Calculated properties

- Mg4NbPd5 in P4/mmm, neutral Pd vacancy (site 2 of 3), 40-atom cell, from the pure elements: PET-OMat-S (machine-learned potential) formation enthalpy 2.2 eV
- Mg₄NiO₅ in C2/m: vdW-DF-cx electron effective mass 2.62 m_e
- Nb₃MoCN₂ (010) surface in Immm, t_film = 10.9 Å: PBEsol density of states within about 0.2 eV of the Fermi energy 0.454 states/eV per atom
- In₂TeMoO₈ (010) surface in Cmmm, t_film = 10.4 Å: r²SCAN ionization potential (IP) 5.5 eV
- Ta₂Nb₂C₅ in Cm: PET-OMat-S (machine-learned potential) incompressibility 242 GPa
- ordered AlP₀.₅As₀.₅ in R3, substitutional Zn impurity at the Al site (ZnAl) (site 3 of 4), 1-in-16 replacement: MS-B86bl (remark: doubtful: it includes the strain energy of another functional's geometry) energy of substitution 1.2 eV
- SbSeI in Pnma: MACE-MPA-0+D3(BJ) (machine-learned potential) E_form -0.5 eV atom⁻¹ [experiment: formation enthalpy = -0.322 eV/atom (vapour pressure measurement)]
- Sr₂CoNbO₆ in Fm3̄m, substitutional As impurity at the O site (AsO), 1-in-24 replacement: r²SCAN+rVV10 total spin moment per cell 13 μB, largest atomic spin magnetic moment 2.877 μB
- Ba₃ScRu₂O₉ in P3̄m1, substitutional Ca impurity at the Ba site (CaBa) (site 1 of 2), 1-in-6 replacement: r²SCAN (remark: doubtful: it includes the strain energy of another functional's geometry) energy of substitution 0.6 eV
- K₂B₂Se₇ in P1̄, neutral B antisite on the Se site (BSe) (site 3 of 4), 44-atom simulation cell: HSE06 maximum host-atom displacement 0.260 Å
- Ca₃Ag₃AsSb₂ (101̄0) surface in P6̄2m, t_film = 19.0 Å: r²SCAN surface energy 0.9 J/m^2
- Ba5Nb4O15 in P-3m1, Sc substituting for Nb (3-fold site), 1 in 4: r²SCAN+SOC total spin moment per cell 1.997 μB, largest atomic spin magnetic moment 0.555 μB, maximum on-site orbital magnetic moment (absolute value) 0.002 μB
- CsVS₂ (001) surface in C2/c, t_film = 10.3 Å: HSE06 (remark: doubtful: this k-mesh is coarse for a metal) electron affinity (EA) 3.1 eV
- Ba2GaAl in R3m, neutral Ga vacancy, 28-atom cell: optB88-vdW density of states within about 0.4 eV of the Fermi energy 0.914 states/eV per atom
- PtAuAg₂ (010) surface in C2/m, t_film = 5.6 Å: HSE06 (remark: doubtful: it includes the strain energy of another functional's geometry) surface energy 1.2 J/m^2
- MnFeAl₂ in Fm3̄m, neutral Fe antisite on the Al site (FeAl), 32-atom supercell, referenced to the pure elements: HSE06 (remark: doubtful: it includes the strain energy of another functional's geometry) formation enthalpy -0.5 eV
- Y₂HfN₃ in I4/mmm, neutral missing Hf atom (VHf), 30-atom supercell, referenced to the pure elements: PBEsol formation enthalpy 4.0 eV
- YScPd (001) surface in Pnma, t_film = 16.6 Å: WC (remark: doubtful: it includes the strain energy of another functional's geometry) surface energy 1.4 J/m^2
- LaPO₄ in P6₂22, neutral interstitial Cu (Cuᵢ), 36-atom supercell, referenced to the pure elements: r²SCAN formation enthalpy 3.3 eV
- La₃Zn₂Ga (100) surface in Cmmm, t_film = 7.8 Å: r²SCAN+D3(BJ) surface energy 1.0 J/m^2
- ScPd₈ in C2/m: HSE12s density of states within about 0.4 eV of the Fermi energy 0.691 states/eV per atom
- La₃ScI₄Br₄ in Cm: HSE06+D3(BJ) cell volume per atom 34 Å³/atom
- SnSb₂Te₄ in R3̄m, substitutional P impurity at the Sn site (PSn), 1-in-4 replacement: HSE06 calculated widest band gap in the vicinity of the Fermi level 0.319 eV, calculated energy separation between the highest filled and lowest empty states 0.000 eV
- Sc₄InBiN₂ in P6̄m2, neutral missing Sc atom (VSc) (site 1 of 2), 32-atom supercell, referenced to the pure elements: LDA (remark: doubtful: it includes the strain energy of another functional's geometry) formation enthalpy 3.0 eV
- InGa₃As₂P₂ in Pmm2: HSE06 calculated band gap 1.5 eV
- CrNi₅ (101̄0) surface in P6̄2m, t_film = 3.7 Å: PBEsol WF 4.7 eV
- RuCo₂Ni₃Al₆ (100) surface in P2/m, t_film = 12.1 Å: BLYP (remark: doubtful: it includes the strain energy of another functional's geometry) surface energy 1.3 J/m^2
- NaBaHgBi in F-43m, (110) surface, 8.5 Å film: HSE06 calculated direct gap E_g,dir 0.694 eV
- La₂YIn₃Se₆ in C2/m: SOGGA calculated band gap 0.9 eV
- PdPtGe in P63mc: mBEEF (remark: doubtful: it includes the strain energy of another functional's geometry) E_form -0.6 eV atom⁻¹
- ScRuPtSn in I4̄m2: optB88-vdW (remark: doubtful: it includes the strain energy of another functional's geometry) E_form -0.6 eV atom⁻¹
- MoFeGa in P-62m, neutral Fe vacancy (next to 2 Fe, 6 Ga and 3 Mo), 27-atom cell, from the pure elements: optPBE-vdW (remark: doubtful: it includes the strain energy of another functional's geometry) formation enthalpy 1.1 eV